Computed values

[HSE06] Zr2PdAl3 (R-3m), +3% uniaxial strain along [1-100]: mean atomic volume = 17.6 A^3/atom
[PBEsol] AlInCuZr (Pmmm): mean atomic volume = 17.4 A^3/atom